Simulation summary

DD-r2SCAN run on 4H-silicon carbide, vacancy–B complex (v_C–B_Si), on a hexagonal C lattice site and a quasi-cubic Si lattice site, total spin moment 1 μB in the 0 charge state and 0 μB in the -1 charge state (remark: such values missed their lab check) finished: emission width at 0 K (hole capture at charge -1) = 0.40 eV